First-principles data

Calculations on a t-phase (P42/nmc) ZrO$_2$(100) capacitor with shorted top and bottom Mo(110) electrodes (8 cation planes thick, clamped to the polar phase's lattice, pseudocubic indices, fourfold axis in the plane along the polar phase's long axis, bcc Mo strained to fit the film, abrupt single-domain model, planes counted from an interface, mean of both sides) with r²SCAN+rVV10 (remark: not checked against measurements) yield a mean cation Bader charge q$_{Bader}$ in cation plane 1 of 2.34 e, a mean cation Bader charge q$_{Bader}$ in cation plane 2 of 2.67 e, a mean cation Bader charge q$_{Bader}$ in cation plane 3 of 2.68 e and a mean cation Bader charge q$_{Bader}$ in cation plane 4 of 2.68 e.

Calculations on the gas-phase dissociative electron attachment e⁻ + MoOCl(NMe2) → MoOCl⁻ + NMe2 with B2GP-PLYP-D3(BJ)//ωB97X-D3(BJ) (remark: not checked against measurements; a ground state's spin is unsure) yield a reaction threshold energy from thermochemistry at 0 K of 2.04 eV.

Calculations on an O atom (bonded to 2 Si at 1.60 Å with an angle of 156°; 2.9 Å from the defect's centre; 4.6 Å into the amorphous SiO2 from the interface) at an O dangling bond (backed by one Si) with F in place of the O (charge 0; 5.4 Å into the amorphous SiO2 from the interface) in a stack of model structure 3 for the SiO$_2$-on-Si(001) system with PBEsol ΔSCF on HSE06 geometries (remark: atoms' shifts narrowly missed their lab check; one small model of the interface) yield an O 1s chemical shift from the average binding energy in the bulk-like region of the amorphous SiO$_2$ in the absence of the defect of -0.11 eV, an O 1s initial-state shift with respect to the average binding energy in the interior of the amorphous SiO$_2$ without the defect of -0.12 eV and a final-state contribution to the O 1s core-level shift relative to the mean line inside defect-free amorphous SiO$_2$ of 0.01 eV.

With optB88-vdW//r²SCAN+rVV10, we obtain for the reaction Ru(PhEt)(Et-chd·H)* + H2 → RuH(PhEt)(Et-chd·H)* + H* (with that H on an atom that held the fragment) on O-Ru(PhEt)(Et-chd·H)* on a-Al$_2$O$_3$ (7.2 OH per nm²), formed by reaction of Ru(PhEt)(Et-chd) with O-H* (1.11 nm² of surface per supercell) (remark: not checked against measurements; a lower path may exist; one patch of a glass that a learned potential made; the adsorbed and transition states count from slightly different forms of the surface; the reference surface relaxed to a lower form; the slab has a lower form; the surface rearranged as it relaxed) an activation energy E$_a$ referenced to the adsorbed state of 0.87 eV.

With r²SCAN+rVV10, we obtain for a surface Ru atom (bonded to O and 9 Ru, and to C and Ru of the adsorbate; 1.1 Å below the adsorbate-free surface's top heavy atom; one of 2 alike) beside the adsorbed product of the step Ru(dmbd)(CO)3 → Ru(dmbd)(CO)2* + CO* (dmbd = 2,3-dimethylbutadiene) on Ru(0001), with a quarter layer of O in hcp hollows (2×2) (coverage 0.99 per nm²) (remark: the product may have lower forms) a Ru-O bond distance of 2.02 Å, a lower end of the Ru–Ru bond-length range of 2.60 Å, a Ru-Ru bond length (max) of 2.82 Å, a ruthenium–carbon bond distance to the adsorbate of 2.33 Å and a length of the Ru–Ru bond to the adsorbate of 2.68 Å.

With PBEsol ΔSCF on HSE06 geometries, we obtain for an In atom (bonded to 6 O at 2.08 to 2.42 Å; 3.3 Å from the defect's centre; 4.4 Å into the amorphous InGaZnO4 from the interface) at a Ga vacancy with added 2 H (charge -1; 2.0 Å into the amorphous InGaZnO4 from the interface) in a stack of amorphous InGaZnO$_4$ capped with amorphous Al$_2$O$_3$ (remark: atoms' shifts narrowly missed their lab check; one small model of the interface; includes a wider rearrangement of the stack; a lower structure may be missing) an In 3d chemical shift from the average binding energy in the bulk-like region of the amorphous InGaZnO$_4$ in the absence of the defect of -0.13 eV, an In 3d initial-state shift with respect to the average binding energy in the interior of the amorphous InGaZnO$_4$ without the defect of -0.13 eV and a final-state contribution to the In 3d core-level shift relative to the mean line inside defect-free amorphous InGaZnO$_4$ of 0.00 eV.

With HSE06 ΔSCF on r²SCAN+rVV10 geometries, we obtain for a C atom (bonded to 3 H and C) of intact adsorbed EtOH on bare, unpassivated (110) GaAs (adsorbed at a surface density of 0.74 × 10¹⁴ per cm²) (remark: not checked against measurements) a core-level C 1s binding-energy shift (relative to C bonded to 3 H and C in gaseous EtOH) of -0.32 eV.

With G0W0 from r²SCAN + r²SCAN relaxation energies, we obtain for Mn in an interstitial position (Mn$_{\mathrm{i}}$) in ZrO$_2$ (zirconium dioxide) in Pca2$_1$, No. 29 (remark: a lower state may be missing; less sure for a partly filled d or f shell; a charge may not be stable; the host's gap may be too narrow; not converged with the cell's size; not checked against measurements) an acceptor ionization energy (−/0) of 4.12 eV.

With RPBE//rev-vdW-DF2, we obtain for CH* → C* + H* on Al/Ir-terminated IrAl(110) (remark: the surface itself rearranges) a barrier height from the adsorbed reactant to the transition state of 1.56 eV.

With RPBE + transition-state theory with a kT/h prefactor, we obtain for a regular Si-O bond near the interface of amorphous SiO2 on amorphous InGaZnO4 (model 2) (2.1 Å into the amorphous SiO2 from interface 1, total charge 0, reaction: Si-O + HF → Si-F + H-O) (remark: one path at one site in one model; may include a change elsewhere in the stack; not checked against measurements) a log10 of the ZPE-corrected forward rate constant in s⁻¹ at 125 °C of -8.9, a log10 of the ZPE-corrected forward rate constant in s⁻¹ at 400 °C of 0.2, a log10(k$_{rev}$/s⁻¹) with zero-point energy correction at 125 °C of 4.4 and a log10(k$_{rev}$/s⁻¹) with zero-point energy correction at 400 °C of 8.1.

With harmonic transition-state theory on RPBE//rev-vdW-DF2, we obtain for SiHN(CH$_3$)$_2$* → N(CH$_3$)$_2$* + SiH* on Ni-terminated δ-Ni$_2$Si(100) (b < a < c) a log10 of the forward rate coefficient in s⁻¹ at 200 °C of -1.9, a log10 of the forward rate coefficient in s⁻¹ at 300 °C of 0.6, a log10 of the forward rate coefficient in s⁻¹ at 400 °C of 2.4 and a log10 of the reverse rate coefficient in s⁻¹ per surface site at 300 °C, for unit coverages of the reacting species of 6.0.

Calculations on the reaction hfac* + HCOOH* → Hhfac* + HCOO* on Ir(111) (Hhfac: hexafluoroacetylacetone (enol), hfac: hexafluoroacetylacetonate) with r²SCAN+rVV10//rev-vdW-DF2 (remark: the same calculation in rev-vdW-DF2 missed its lab check; a lower minimum lies just before the saddle) yield a transition-state energy relative to the separately adsorbed reactants of 0.00 eV.

With r²SCAN+rVV10, we obtain for Pca2₁ HfO$_2$ with 6.25% In on cation sites, compensated by vacancies on 1.56% of O sites ((111) film, +2% epitaxial strain, one Hf$_{30}$In$_2$O$_{63}$ SQS supercell) an average dynamical charge of In, Born (transverse) of 3.58 e, an average dynamical charge of Hf, Born (transverse) of 5.17 e and an average dynamical charge of O, Born (transverse) of -2.57 e.

With r²SCAN, we obtain for zinc blende AlN with Zn on 18.8% of the cation sites and compensating vacancies on 6.25% of the N sites (stress-free, one quasi-random Al39Zn9N45 cell) (remark: not checked against measurements) a total energy difference with respect to the wurtzite phase of 81.7 meV per formula unit.

With RPBE, we obtain for the hcp Ru(0001) / B20 CoSi(001) junction (lower crystal first, 15:5 ratio of surface cells, max. strain 1.2%, 3° between close-packed directions of adjacent crystals) (remark: the same calculation in r2SCAN missed its lab check; an idealized interface) a work of adhesion of CoSi on Ru of 3.06 J m-2.

With HSE, we obtain for a Si dangling bond (backed by three N) with added H near the interface of SiO2 on Si3N4 (model 2) (2.4 Å into the amorphous Si3N4 from interface 2) (remark: one site in one model; shallow levels aren't counted; a lower structure may be missing) a charge state stable throughout the band gap of amorphous Si$_3$N$_4$ of 0.00 e.

Calculations on 1,3-diisopropylimidazol-2-ylidene adsorbed on pristine (100) surface of TiN (1.16 nm² of surface per supercell) with transition-state theory on optB88-vdW//r²SCAN+rVV10 (remark: not checked against measurements; crowded by its periodic images) yield a k$_B$ T² d ln k$_{des}$/dT for molecular desorption at 250 °C of 1.70 eV, a log10 k$_{des}$ (k$_{des}$ in s⁻¹) for desorption of the intact molecule at 150 °C of -2.5, a log10 k$_{des}$ (k$_{des}$ in s⁻¹) for desorption of the intact molecule at 250 °C of 1.4, a log10 k$_{des}$ (k$_{des}$ in s⁻¹) for desorption of the intact molecule at 350 °C of 4.0 and a log10 k$_{des}$ (k$_{des}$ in s⁻¹) for desorption of the intact molecule at 450 °C of 5.9.

With HSE06 ΔSCF on r²SCAN geometries, we obtain for a vacancy of Hf in HfZrO4 in Pc (polar orthorhombic phase, Hf and Zr in alternate (001) planes, charge -2, atom: O with 1 O at 1.48 Å and 1 Zr at 2.13 Å, 1.7 Å from the defect) (remark: such values missed their lab check) a ΔE$_B$(O 1s) relative to the same site in the perfect lattice of 1.19 eV and an O 1s core-level binding energy shift relative to the average over O sites in the perfect crystal of 0.95 eV.

Calculations on Hf$_{0.5}$Zr$_{0.5}$O$_2$ with the monoclinic P21/c structure and 6.25% cationic substitution by Ti (coherent with the (001) plane of the polar phase at +1% biaxial strain, in its own most stable orientation, one SQS supercell (Hf$_{15}$Zr$_{15}$Ti$_2$O$_{64}$)) with r²SCAN+rVV10 yield an ECN of Ti of 5.8, a mean bond distance of Ti to its bonded neighbours of 2.019 Å, an ECN of Hf of 6.8, a mean bond distance of Hf to its bonded neighbours of 2.135 Å, an ECN of Zr of 6.7 and a mean bond distance of Zr to its bonded neighbours of 2.146 Å.

With r²SCAN-D4//ωB97X-D3(BJ), we obtain for the gas-phase dissociative electron attachment e⁻ + Se(CF3)Cl → SeCl + CF3⁻ (remark: not checked against measurements) a reaction threshold energy from thermochemistry at 0 K of 0.86 eV.

Calculations on the electron-induced dipolar dissociation of gaseous C$_2$H$_3$Cl into Cl⁻ and C$_2$H$_3$⁺ (parent molecule: chloroethylene) with ωB97M-V//ωB97X-D3(BJ) (remark: not checked against measurements) yield a reaction threshold energy from thermochemistry at 0 K of 8.94 eV.

With ωB97M-V//r²SCAN+rVV10, we obtain for the etch step CH3F(g) → CH3 (on 1 O) + F (on 1 In and 1 Zn) (CH3F breaking its C-F bond) on clean amorphous InGaZnO$_4$ surface (periodic surface cell, 1.16 nm² in area) (remark: not checked against measurements; one patch of a glass that a learned potential made) an adsorption energy before reaction (negative if bound) of -0.82 eV and a reaction energy referenced to the separated reactants of -0.50 eV.

Calculations on Pt at the Al position (Pt$_{\mathrm{Al}}$) in AlN (aluminum nitride) (Δμ$_i$ = 0 for all elements, relative to the elemental phases) with rev-vdW-DF2 with HSE06 band edges (remark: not checked against measurements) yield a ΔH$_f$ (E$_F$ = E$_{VBM}$ + E$_g$/2) of 7.80 eV and a thermodynamically stable charge state at E$_F$ = E$_{VBM}$ + E$_g$/2 of 0.00 e.

Calculations on an Al atom (bonded to 7 Ti at 2.64 to 2.84 Å, 1 Al at 2.83 Å and 1 Hf at 3.12 Å; bonded to the added Al; in the electrode's outer plane) at Al on Ti's site (in the electrode's outer plane) in a stack of Ti$_3$AlC(001)/a-HfO$_2$/Ti$_3$AlC(001) stack with r²SCAN (remark: one small model of the interface; the stack's own moments are left out) yield a Bader charge on Al in the ground state of -1.19 e.